| formula | symmetry | case | method | remark | result |
|---|---|---|---|---|---|
| ZrSi3O8 | P-4m2, tetragonal | - | PBE0@PBE | - | computed band-gap energy 7.14 eV |
| PbPdAg2O4 | I-4m2, tetragonal | - | GGA-PBEsol | - | unit-cell parameter a 4.531 angstrom; c 10.44 angstrom; density 9.191 g/cm3; avg. NN distance r_NN 2.186 angstrom; shortest Pd–neighbor distance in the first coordination shell 1.995 angstrom; first-shell Pd bond distance (max.) 1.995 angstrom |
| ordered Sc0.8In0.2N | R-3m, rhombohedral | - | MACE-MPA-0 (machine-learned potential) | - | shear modulus (VRH average) 127.4 GPa; modulus of elasticity (Hill average) 310.3 GPa; c11 391.4 GPa; c12 104.0 GPa; c13 82.13 GPa; c33 337.3 GPa |
| Ni2PdPt | I-4m2, tetragonal | - | PET-OMat-S (machine-learned potential) | - | c44 86.71 GPa; Poisson's ratio (Hill) 0.348; speed of sound (longitudinal, polycrystalline) 4.641 km s⁻¹; polycrystalline shear wave velocity 2.241 km s⁻¹; Debye temperature derived from elastic moduli 316.8 K |
| SnWS4 | - | nanosheet | DFT-LDA | - | E_vac − E_F 6.18 eV |
| GeSi2O6 | C222, orthorhombic | +1% axial strain in the [100] direction | rigid-ion Morse (force field) | - | E(ε) − E(0) 0.550 meV per atom; σ_uniaxial (tensile > 0) 1.191 GPa |
| Sn8AuPt | C222, orthorhombic | - | PET-OMAD-S (machine-learned potential) | without LO-TO splitting | ω_max(Γ) 150 cm⁻¹ |
| Pt3CoSi8 | Cmmm, orthorhombic | -1.5% axial strain in the [001] direction | MACE-MPA-0 (machine-learned potential) | - | E(ε) − E(0) 0.944 meV per atom; σ_uniaxial (tensile > 0) -1.271 GPa |